{"compound": "lead oxide (PbO)", "system": "2D form", "method": "HSE06@PBE", "ionisation energy [eV]": 5.75}
{"compound": "InSb₃Se₂Te₄", "system": "2D form, cell parameters taken from BiSb₃Se₂Te₄", "method": "DFT-HSE06", "remark": "doubtful", "ionisation energy [eV]": 5.30}
{"compound": "Ga₆Te₃SeS₂", "system": "2D form", "method": "HSE06@PBE", "remark": "doubtful", "ionisation energy [eV]": 5.82}
{"compound": "W₃S₅Se", "system": "2D form, ε = +2.25% along the shortest lattice translation, zero transverse strain", "method": "DFT-r2SCAN", "remark": "doubtful", "ionisation energy [eV]": 5.58}
{"compound": "gallium sulfide (GaS)", "system": "2D form, under an in-plane biaxial strain of +3%", "method": "LAK", "ionisation energy [eV]": 6.46}
{"compound": "bismuth selenide (Bi₂Se₃)", "system": "2D form", "method": "DFT-r2SCAN", "ionisation energy [eV]": 6.22}
{"compound": "NiClI", "system": "2D form, under an in-plane biaxial strain of +2.4%", "method": "LDA+U", "remark": "doubtful", "ionisation energy [eV]": 5.65}
{"compound": "lead chloride (PbCl₂)", "system": "2D form, uniaxial Δa/a_0 = -0.5%, with a the shortest lattice vector", "method": "DFT-PBEsol", "ionisation energy [eV]": 7.26}
{"compound": "TlGaSeTe", "system": "2D form", "method": "DFT-PBE", "remark": "doubtful", "ionisation energy [eV]": 5.12}
{"compound": "indium selenide (InSe)", "system": "2D form", "method": "HSE06@PBE", "ionisation energy [eV]": 6.43}
{"compound": "GeBiSbTe4", "system": "sheet, +2% biaxial strain in its plane", "method": "PBE0@PBE", "remark": "doubtful", "ionisation energy [eV]": 5.28}
{"compound": "SnSSe", "system": "sheet, on the lattice of TiSSe", "method": "DFT-PBEsol", "remark": "doubtful", "ionisation energy [eV]": 4.66}